Simulation summary

| Crystal | Symmetry | System | Theory | Result |
|---|---|---|---|---|
| Zr2RuPt3Si4 | P-4m2 | - | HSE06 | density of states within about 0.4 eV of the Fermi level 0.264 states/eV per atom |
| Mo2Al | P-3m1 | neutral Al vacancy defect, 27-atom supercell | OFR2 | density of states within about 0.4 eV of the Fermi level 0.532 states/eV per atom |
| Mg2Pt9Ag | P4/mmm | - | r2SCAN | density of states within about 0.4 eV of the Fermi level 0.733 states/eV per atom |
| Mg3RhPt2 | P-3m1 | neutral Pt vacancy (site 2 of 3), 48-atom cell | r2SCAN | density of states within about 0.4 eV of the Fermi level 0.260 states/eV per atom |
| NbMoS2Se2 | Pmm2 | neutral S vacancy defect (next to 2 Mo and 1 Nb), 24-atom supercell | rVV10 | density of states within about 0.4 eV of the Fermi level 0.542 states/eV per atom |
| CrRh2Sn | P4/mmm | - | LDA | density of states within about 0.4 eV of the Fermi level 0.844 states/eV per atom; spin polarisation near the Fermi level 54.70 %; largest spin moment on one atom 3.022 μB |
| Y2MnPt3Al4 | C222 | Cd substituting for Al (site 2 of 3), 1 in 12 | HSE06 | density of states within about 0.4 eV of the Fermi level 0.480 states/eV per atom; spin polarisation near the Fermi level -3.42 %; net spin moment of the cell 11.28 μB; largest spin moment on one atom 4.140 μB |
| Pt2Al3 | P-3m1 | - | PBEsol | density of states within about 0.4 eV of the Fermi level 0.184 states/eV per atom |
| C15 CaPd2 | Fd-3m | - | r2SCAN | density of states within about 0.4 eV of the Fermi level 0.454 states/eV per atom |
| CaPt4Ge2 | P42/mnm | neutral H interstitial, 28-atom supercell | HISS | density of states within about 0.4 eV of the Fermi level 0.312 states/eV per atom |
| W2MoAl | Ama2 | - | r2SCAN+rVV10 | density of states within about 0.4 eV of the Fermi level 0.374 states/eV per atom |
| CdO (cadmium oxide) | Fm-3m | substitutional Br impurity at the O site, on 1 of 16 sublattice sites | PBEsol | density of states within about 0.4 eV of the Fermi level 0.039 states/eV per atom |